wurtzite GaN, complex of a Sn-for-Ga substitution and a Ga-site vacancy, charge -1, spin 1/2, about C1 symmetry, nucleus: Ga with 4 N at 1.92 to 1.96 Å, 1.92 Å from the atom with the most spin, the lower in isotropic coupling's size of 2 such by r2SCAN on HSE06 geometries => ⁶⁹Ga quadrupolar coupling constant C$_Q$ 13.4 MHz, Voronoi atomic spin population ρ -0.006 electrons
c-Si, Mn interstitial, charge +1, spin 2, about C3v symmetry, nucleus: Si with 4 Si at 2.35 to 2.43 Å and 1 Mn at 2.78 Å, 2.78 Å from the atom with the most spin, mean of 3 alike by PBEsol on HSE06 geometries => Voronoi atomic spin population ρ 0.012 electrons
the gas-phase dissociative ionization e⁻ + ScMe2 → ScMe + CH3⁺ + 2 e⁻ by r2SCAN-D4//ωB97X-D3(BJ) (remark: not checked against measurements) => thermochemical reaction threshold ΔE(0 K) 12.71 eV
zinc-blende Si$_{0.5}$Ge$_{0.5}$, Si-site vacancy, an ordered alloy, charge -1, spin 3/2, about Td symmetry, nucleus: Si with 4 Ge at 2.40 to 2.42 Å, 2.42 Å from the atom with the most spin, mean of 12 alike by HSE06 (remark: the isotropic part lacks core polarization) => ²⁹Si isotropic hyperfine coupling constant -7.55 MHz, axial spin-dipolar term b of the ²⁹Si A-tensor (A∥ = a$_{iso}$ + 2b) -1.92 MHz
alpha-quartz GeO2 in P3121, interstitial Li, in the lowest form on its migration path by HSE06 (remark: not checked against measurements) => charge-state +1 relaxation volume, Fermi level pinned to the valence band edge 5.5 Å³, relaxation volume ΔV$_{rel}$ of the +1 charge state, Fermi energy at the conduction band edge 14.5 Å³
a-InGaZnO$_4$ obtained at a quenching rate of 270 K ps⁻¹, O atom (bonded to 1 In and 3 Zn; 3.00 Å from the defect) at an O vacancy holding two H (charge 0; as two H on metals; the missing O was bonded to 1 In, 1 Ga and 2 Zn; nearest metals Ga at 1.8 Å, Zn at 2.0 Å, In at 2.2 Å, Zn at 2.3 Å and In at 3.6 Å) by LAK on r2SCAN geometries (remark: such values missed their lab check; a learned potential made the glass) => ¹⁷O quadrupole coupling constant (C_Q) 2.63 MHz
SiH$_3$I* -> SiH$_3$* + I* on RhSi(011) with the MnP structure, Si-terminated, in the b < a < c setting by harmonic transition-state theory on optB88-vdW//rev-vdW-DF2 (remark: the same calculation in rev-vdW-DF2 missed its lab check on barriers; a pose with a barely broken bond is lower; no saddle was found on the path) => lg(k$_{fwd}$/s⁻¹) at 200 °C 12.4, lg(k$_{fwd}$/s⁻¹) at 300 °C 12.8, lg(k$_{fwd}$/s⁻¹) at 400 °C 13.1
*Al(CH3)3 + *RuF5 → *Al(CH3)3F + *RuF4 on Al-terminated RuAl(100) by harmonic transition-state theory on rev-vdW-DF2 (remark: this method missed its lab check on barriers; DFT didn't follow the whole path) => log10 of the reverse reaction rate per site in s⁻¹ at unit coverages and 300 °C -5.8